First-principles data

Compound	System	Functional	Remark	Defect formation energy of the additional H, from H2 at 0 K, without corrections [eV]
short-circuited TiN(111)/Al0.67Sc0.33N(0001)/TiN(111) capacitor with a wurtzite film and Ti-terminated electrodes	8 cation planes thick, ordered alloy with zigzag chains of the rarer cation, rock-salt TiN strained to fit the film, abrupt single-domain model, polarized from bottom to top, with one added H atom in the layer of cation plane 2 from the bottom, one per 55 Å², neutral cell	PBEsol on r2SCAN+rVV10 geometries	not checked against measurements; the electrode is strained by up to 5.6%	1.48